With PET-OMat-S (machine-learned potential), we obtain for Ti6Mo3WAl2 (I4mm) an isotropic shear modulus μ (Hill approximation) of 21.74 GPa, a Hill Young's modulus E_H of 61.98 GPa, a highest phonon frequency at q = 0 for the cell used in the calculation of 311.3 cm^-1, a Ti3Mo2Al–Ti3W2Al mixing energy (P4/mmm endmembers as reference) of 2.185 meV/atom, a Poisson's ratio (Voigt–Reuss–Hill average) of 0.426 and a v_L (polycrystal) of 4.909 km/s.
Calculations on monoclinic cobalt diarsenide (P2_1/c) with r2SCAN yield an isotropic shear modulus μ (Hill approximation) of 104.2 GPa, a Hill Young's modulus E_H of 251.3 GPa, a Poisson's ratio (Voigt–Reuss–Hill average) of 0.207, a v_L (polycrystal) of 6.109 km/s and a transverse acoustic velocity v_T in polycrystalline form of 3.715 km/s.
With PET-OMAD-S (machine-learned potential), we obtain for monoclinic NbV2Mo3 (C2/m) an isotropic shear modulus μ (Hill approximation) of 56.44 GPa, a Hill Young's modulus E_H of 155.4 GPa, a Poisson's ratio (Voigt–Reuss–Hill average) of 0.377, a v_L (polycrystal) of 5.636 km/s, a transverse acoustic velocity v_T in polycrystalline form of 2.506 km/s and a Debye temperature derived from elastic moduli of 342.4 K.
With PET-MAD-S 1.6 (machine-learned potential), we obtain for orthorhombic Ta2Al3Si (Fmmm) an isotropic shear modulus μ (Hill approximation) of 55.40 GPa, a Hill Young's modulus E_H of 140.4 GPa, a Poisson's ratio (Voigt–Reuss–Hill average) of 0.267, a v_L (polycrystal) of 5.142 km/s, a transverse acoustic velocity v_T in polycrystalline form of 2.900 km/s and a Debye temperature derived from elastic moduli of 355.1 K.
With PET-OMAD-S+D3(BJ) (machine-learned potential), we obtain for BeZnTe2 (Pmc21) an isotropic shear modulus μ (Hill approximation) of 30.86 GPa, a Hill Young's modulus E_H of 78.87 GPa, a Poisson's ratio (Voigt–Reuss–Hill average) of 0.278, a v_L (polycrystal) of 4.196 km/s, a transverse acoustic velocity v_T in polycrystalline form of 2.327 km/s and a Debye temperature derived from elastic moduli of 267.5 K.
With LDA, we obtain for trigonal GeSi10C (P3m1) an isotropic shear modulus μ (Hill approximation) of 63.27 GPa, a Hill Young's modulus E_H of 157.0 GPa, an elastic modulus C11 of 179.8 GPa, an elastic modulus C12 of 63.04 GPa, an elastic modulus C13 of 47.95 GPa and an elastic modulus C33 of 232.5 GPa.
With PET-OMat-S (machine-learned potential), we obtain for orthorhombic Hf2TiN (Immm) an isotropic shear modulus μ (Hill approximation) of 69.72 GPa, a Hill Young's modulus E_H of 179.6 GPa, a Poisson's ratio (Voigt–Reuss–Hill average) of 0.288, a v_L (polycrystal) of 4.693 km/s, a transverse acoustic velocity v_T in polycrystalline form of 2.560 km/s and a Debye temperature derived from elastic moduli of 335.0 K.
With r2SCAN, we obtain for antiperovskite Sr3NSb an isotropic shear modulus μ (Hill approximation) of 41.43 GPa, a Hill Young's modulus E_H of 97.48 GPa, an elastic modulus C11 of 109.2 GPa, an elastic modulus C12 of 20.69 GPa, an elastic modulus C44 of 39.65 GPa and a Poisson's ratio (Voigt–Reuss–Hill average) of 0.176.
With PET-MAD-S 1.6 (machine-learned potential), we obtain for TiWCu (P4/nmm) an isotropic shear modulus μ (Hill approximation) of 82.69 GPa, a Hill Young's modulus E_H of 213.2 GPa, an elastic modulus C11 of 256.9 GPa, an elastic modulus C12 of 140.3 GPa, an elastic modulus C13 of 111.0 GPa and an elastic modulus C33 of 279.4 GPa.
Calculations on monoclinic Au6Sb3Te2Se (Cm) with PET-OMAD-S (machine-learned potential) yield an isotropic shear modulus μ (Hill approximation) of 19.86 GPa, a Hill Young's modulus E_H of 55.27 GPa, a highest phonon frequency at q = 0 for the cell used in the calculation of 149.4 cm^-1, an Au2SbTe–Au2SbSe mixing energy (R3m endmembers as reference) of 3.826 meV/atom, a Poisson's ratio (Voigt–Reuss–Hill average) of 0.392 and a v_L (polycrystal) of 3.116 km/s.
Calculations on monoclinic Cd2Hg2ZnS5 (Cm) with PET-MAD-S 1.6 (machine-learned potential) yield an isotropic shear modulus μ (Hill approximation) of 16.96 GPa, a Hill Young's modulus E_H of 46.52 GPa, a Poisson's ratio (Voigt–Reuss–Hill average) of 0.371, a v_L (polycrystal) of 3.778 km/s, a transverse acoustic velocity v_T in polycrystalline form of 1.710 km/s and a Debye temperature derived from elastic moduli of 197.9 K.
With SevenNet-0 (machine-learned potential), we obtain for Zn4SeTe3 (P4/mmm) an isotropic shear modulus μ (Hill approximation) of 16.22 GPa, a Hill Young's modulus E_H of 44.03 GPa, an elastic modulus C11 of 79.73 GPa, an elastic modulus C12 of 44.04 GPa, an elastic modulus C13 of 36.16 GPa and an elastic modulus C33 of 72.27 GPa.
With PET-MAD-S 1.6 (machine-learned potential), we obtain for Ti3GeN2 (P63/mmc) an isotropic shear modulus μ (Hill approximation) of 111.3 GPa, a Hill Young's modulus E_H of 278.3 GPa, an elastic modulus C11 of 305.6 GPa, an elastic modulus C12 of 104.8 GPa, an elastic modulus C13 of 131.3 GPa and an elastic modulus C33 of 328.4 GPa.
Calculations on cubic BaSr3Pd (Pm-3m) with PBEsol yield an isotropic shear modulus μ (Hill approximation) of 10.95 GPa, a Hill Young's modulus E_H of 27.80 GPa, an elastic modulus C11 of 37.93 GPa, an elastic modulus C12 of 11.21 GPa, an elastic modulus C44 of 9.58 GPa and a free-carrier plasma energy averaged over all directions of 2.698 eV.
With PET-OMat-S (machine-learned potential), we obtain for orthorhombic SrLaAgSeTe2 (Cmcm) an isotropic shear modulus μ (Hill approximation) of 19.11 GPa, a Hill Young's modulus E_H of 49.07 GPa, a Poisson's ratio (Voigt–Reuss–Hill average) of 0.284, a v_L (polycrystal) of 3.261 km/s, a transverse acoustic velocity v_T in polycrystalline form of 1.792 km/s and a Debye temperature derived from elastic moduli of 189.1 K.
Calculations on rhombohedral RbCd2BO3BrCl (R3) with SevenNet-l3i5 (machine-learned potential) yield an isotropic shear modulus μ (Hill approximation) of 8.27 GPa, a Hill Young's modulus E_H of 21.83 GPa, a highest phonon frequency at q = 0 for the cell used in the calculation of 1175 cm^-1, a RbCd2BO3Br2–RbCd2BO3Cl2 mixing energy (R32 endmembers as reference) of -0.342 meV/atom, a Poisson's ratio (Voigt–Reuss–Hill average) of 0.320 and a v_L (polycrystal) of 3.127 km/s.
With PET-MAD-S 1.6 (machine-learned potential), we obtain for tetragonal YCu3Ge (P4mm) an isotropic shear modulus μ (Hill approximation) of 48.61 GPa, a Hill Young's modulus E_H of 126.3 GPa, an elastic modulus C11 of 162.4 GPa, an elastic modulus C12 of 54.40 GPa, an elastic modulus C13 of 91.47 GPa and an elastic modulus C33 of 149.6 GPa.
With PET-MAD-S 1.6 (machine-learned potential), we obtain for monoclinic AgInZrSe3 (P2_1/m) an isotropic shear modulus μ (Hill approximation) of 13.47 GPa, a Hill Young's modulus E_H of 35.43 GPa, a highest phonon frequency at q = 0 for the cell used in the calculation of 230.5 cm^-1, a Poisson's ratio (Voigt–Reuss–Hill average) of 0.315, a v_L (polycrystal) of 2.885 km/s and a transverse acoustic velocity v_T in polycrystalline form of 1.500 km/s.
With MACE-MPA-0 (machine-learned potential), we obtain for TaRuIrAl (Pmmm) an isotropic shear modulus μ (Hill approximation) of 89.00 GPa, a Hill Young's modulus E_H of 241.4 GPa, a Poisson's ratio (Voigt–Reuss–Hill average) of 0.356, a v_L (polycrystal) of 5.343 km/s, a transverse acoustic velocity v_T in polycrystalline form of 2.525 km/s and a Debye temperature derived from elastic moduli of 343.7 K.
With SevenNet-0 (machine-learned potential), we obtain for HfRe (Pm-3m) an isotropic shear modulus μ (Hill approximation) of 38.65 GPa, a Hill Young's modulus E_H of 109.0 GPa, an elastic modulus C11 of 250.1 GPa, an elastic modulus C12 of 179.9 GPa, an elastic modulus C44 of 41.20 GPa and a Poisson's ratio (Voigt–Reuss–Hill average) of 0.411.
Calculations on Pb4SnSe2Te3 (R3m) with MACE-MPA-0 (machine-learned potential) yield an isotropic shear modulus μ (Hill approximation) of 20.56 GPa, a Hill Young's modulus E_H of 52.57 GPa, an elastic modulus C11 of 65.77 GPa, an elastic modulus C12 of 22.57 GPa, an elastic modulus C13 of 30.79 GPa and an elastic modulus C33 of 56.65 GPa.
With PBEsol, we obtain for rhombohedral Li4NBr (R-3m) an isotropic shear modulus μ (Hill approximation) of 28.40 GPa, a Hill Young's modulus E_H of 69.04 GPa, an elastic modulus C11 of 84.99 GPa, an elastic modulus C12 of 28.13 GPa and an elastic modulus C13 of 16.59 GPa.
With PET-OMat-S (machine-learned potential), we obtain for WPt (Pmma) an isotropic shear modulus μ (Hill approximation) of 144.1 GPa, a Hill Young's modulus E_H of 369.5 GPa, a Poisson's ratio (Voigt–Reuss–Hill average) of 0.282, a v_L (polycrystal) of 4.847 km/s, a transverse acoustic velocity v_T in polycrystalline form of 2.670 km/s and a Debye temperature derived from elastic moduli of 354.8 K.
With PET-OMat-S (machine-learned potential), we obtain for monoclinic MgZnSi2As4 (Pc) an isotropic shear modulus μ (Hill approximation) of 32.37 GPa, a Hill Young's modulus E_H of 82.51 GPa, a Poisson's ratio (Voigt–Reuss–Hill average) of 0.275, a v_L (polycrystal) of 5.117 km/s, a transverse acoustic velocity v_T in polycrystalline form of 2.853 km/s and a Debye temperature derived from elastic moduli of 331.3 K.
With PET-MAD-S 1.6 (machine-learned potential), we obtain for In4SnS3 (I4/mmm) an isotropic shear modulus μ (Hill approximation) of 17.10 GPa, a Hill Young's modulus E_H of 46.65 GPa, an elastic modulus C11 of 100.6 GPa, an elastic modulus C12 of 29.67 GPa, an elastic modulus C13 of 33.78 GPa and an elastic modulus C33 of 121.8 GPa.
Calculations on MgInAlTe4 (I-4) with PET-OMat-S (machine-learned potential) yield an isotropic shear modulus μ (Hill approximation) of 13.29 GPa, a Hill Young's modulus E_H of 33.34 GPa, an elastic modulus C11 of 33.07 GPa, an elastic modulus C12 of 17.02 GPa, an elastic modulus C13 of 17.13 GPa and an elastic modulus C33 of 34.80 GPa.
Calculations on In2AsSb (Pmm2) with PET-OMAD-S (machine-learned potential) yield an isotropic shear modulus μ (Hill approximation) of 20.55 GPa, a Hill Young's modulus E_H of 53.64 GPa, a Poisson's ratio (Voigt–Reuss–Hill average) of 0.305, a Vickers hardness H_V from an empirical formula of 3.103 GPa, a v_L (polycrystal) of 3.601 km/s and a transverse acoustic velocity v_T in polycrystalline form of 1.906 km/s.
With PET-OMat-S (machine-learned potential), we obtain for orthorhombic Mn5FeAl3 (Fmm2) an isotropic shear modulus μ (Hill approximation) of 123.6 GPa, a Hill Young's modulus E_H of 302.4 GPa, a highest phonon frequency at q = 0 for the cell used in the calculation of 378.1 cm^-1, a Mn2Al–Fe2Al mixing energy (I4/mmm endmembers as reference) of 19.56 meV/atom, a Poisson's ratio (Voigt–Reuss–Hill average) of 0.224 and a v_L (polycrystal) of 7.250 km/s.
With PBEsol, we obtain for orthorhombic RbNbS3 (Amm2) an isotropic shear modulus μ (Hill approximation) of 17.62 GPa, a Hill Young's modulus E_H of 46.32 GPa, a Poisson's ratio (Voigt–Reuss–Hill average) of 0.315, a v_L (polycrystal) of 4.099 km/s, a transverse acoustic velocity v_T in polycrystalline form of 2.132 km/s and a Debye temperature derived from elastic moduli of 247.9 K.
With PET-OMAD-S+D3(BJ) (machine-learned potential), we obtain for monoclinic Au2MgSiSe2Te2 (C2) an isotropic shear modulus μ (Hill approximation) of 14.84 GPa, a Hill Young's modulus E_H of 39.52 GPa, a Poisson's ratio (Voigt–Reuss–Hill average) of 0.331, a v_L (polycrystal) of 2.806 km/s, a transverse acoustic velocity v_T in polycrystalline form of 1.409 km/s and a Debye temperature derived from elastic moduli of 163.4 K.
Calculations on monoclinic KNaZr2O6 (Cm) with SevenNet-0 (machine-learned potential) (remark: doubtful: the cell is unstable against strain in DFT) yield an isotropic shear modulus μ (Hill approximation) of 28.39 GPa, a Hill Young's modulus E_H of 75.21 GPa, a Poisson's ratio (Voigt–Reuss–Hill average) of 0.324, a v_L (polycrystal) of 5.311 km/s, a transverse acoustic velocity v_T in polycrystalline form of 2.707 km/s and a Debye temperature derived from elastic moduli of 369.6 K.
Calculations on HfTiCu (I4mm) with PET-OMat-S (machine-learned potential) yield an isotropic shear modulus μ (Hill approximation) of 52.07 GPa, a Hill Young's modulus E_H of 135.8 GPa, an elastic modulus C11 of 184.9 GPa, an elastic modulus C12 of 64.01 GPa, an elastic modulus C13 of 96.00 GPa and an elastic modulus C33 of 156.9 GPa.